DFT results

| formula | space group | case | method | result |
|---|---|---|---|---|
| Fe7Si2O12 | C2/c, No. 15 | - | rMS-RPBEl | DOS within ~0.4 eV of E_F 0.302 states/eV per atom; spin polarization near the Fermi level -99.66 %; maximum atom-resolved spin moment 3.989 μ_B |
| In3Co2Ni6Pd | P3m1, No. 156 | - | MS1 | DOS within ~0.4 eV of E_F 0.681 states/eV per atom; spin polarization near the Fermi level -34.12 %; maximum atom-resolved spin moment 1.692 μ_B |
| NiPtTe10 | C2/m | - | HSE06 | DOS within ~0.4 eV of E_F 0.297 states/eV per atom |
| RuIr3O8 | Immm, No. 71 | uniaxial [100] strain of +3%, laterally clamped | r2SCAN | DOS within ~0.4 eV of E_F 0.474 states/eV per atom; uniaxial stress (tension positive) 18.45 GPa |
| InCo8Zr3 | P3m1, No. 156 | non-spin-polarized | PBEsol | DOS within ~0.4 eV of E_F 1.331 states/eV per atom; total energy with respect to the ferromagnetically initialised solution 16.52 meV per Co atom |
| Co4Nb3Ge2Si2 | Immm, No. 71 | - | HISS | DOS within ~0.4 eV of E_F 0.303 states/eV per atom |
| Pd2Ta2GeSi | Pmc21, No. 26 | - | r2SCAN | DOS within ~0.4 eV of E_F 0.492 states/eV per atom |
| NiCu3Ti12 | I4/mmm, No. 139 | - | HSE12s | DOS within ~0.4 eV of E_F 0.773 states/eV per atom |
| Mo4ReS6Te4 | R3m | at 2 GPa | LDA | DOS within ~0.4 eV of E_F 0.279 states/eV per atom |
| CsUZrTe5 | Pmma | - | PBEsol | DOS within ~0.4 eV of E_F 0.885 states/eV per atom; spin polarization near the Fermi level 69.16 %; maximum atom-resolved spin moment 1.784 μ_B |
| Nb2V9 | C2/m, No. 12 | at 12 gigapascals | SCAN | DOS within ~0.4 eV of E_F 1.458 states/eV per atom |
| Ti2P | Pnma, No. 62 | - | PBEsol | DOS within ~0.4 eV of E_F 0.798 states/eV per atom |